Simulation summary

| crystal | space group | theory | remark | result |
|---|---|---|---|---|
| Mg₄Pd₂AgAu | R-3m, rhombohedral | DFT (r2SCAN) | - | bulk modulus B 92 GPa |
| CaPdZn | C2/m, monoclinic | DFT (r2SCAN) | - | Im ε_inter at ħω = 0.5 eV 50; Im ε_inter at ħω = 0.75 eV 39; Im ε_inter at ħω = 1 eV 28; Im ε_inter at ħω = 1.25 eV 20; Im ε_inter at ħω = 1.5 eV 17; Im ε_inter at ħω = 2 eV 15 |
| FeZrBr₆ | C2/c, monoclinic | hybrid DFT (HSE06) | - | calculated electronic band gap 3.1 eV |
| ZrMnAs | P-62m, hexagonal | DFT (r2SCAN) | metallic, and in good metals electrons carry most of the heat | ratio of bulk modulus to shear modulus 1.63; v_l 5.64 km/s; shear sound velocity 3.28 km/s; average sound speed v_avg 3.64 km/s; T_Debye 423 K; minimum lattice thermal conductivity 1.0 W m⁻¹ K⁻¹ |